Simulation summary

KTlInF7 (Amm2)
functional: B1WC
theoretical Eg: 4.35 eV